Calculated properties

transition-state theory on rev-vdW-DF2//r2SCAN+rVV10 gives MoOCl4 adsorbed on a full inhibitor layer of acetylacetone (enol) (bound by Hacac → C5H7O2* + ½ H2; 3.3 per nm²), less one molecule per cell, on bare Mo(110) slab (1.54 nm² cell) (remark: not checked against measurements; with estimated vibrations) an Arrhenius E$_{a}$ for molecular desorption at 400 °C of 3.22 eV, a log10 k$_{des}$ (k$_{des}$ in s⁻¹) for desorption of the intact molecule at 250 °C of -13.5, a log10 k$_{des}$ (k$_{des}$ in s⁻¹) for desorption of the intact molecule at 400 °C of -6.6 and a log10 k$_{des}$ (k$_{des}$ in s⁻¹) for desorption of the intact molecule at 550 °C of -2.2.

transition-state theory on HSE06-D3(BJ)//r2SCAN+rVV10 predicts that MoCl5 adsorbed on a full inhibitor layer of hexafluoroacetylacetone (enol) (bound by Hhfac + OH* → C5HO2F6* + H2O; 2.7 per nm²), less one molecule per cell, on a-Al$_{2}$O$_{3}$ with a surface OH coverage of 7.2 per nm² (1.11 nm² cell) (remark: not checked against measurements; one patch of a glass that a learned potential made; the slab has a lower form; with estimated vibrations) has an Arrhenius E$_{a}$ for molecular desorption at 400 °C of 0.83 eV, a log10 k$_{des}$ (k$_{des}$ in s⁻¹) for desorption of the intact molecule at 250 °C of 10.1, a log10 k$_{des}$ (k$_{des}$ in s⁻¹) for desorption of the intact molecule at 400 °C of 11.9 and a log10 k$_{des}$ (k$_{des}$ in s⁻¹) for desorption of the intact molecule at 550 °C of 13.0.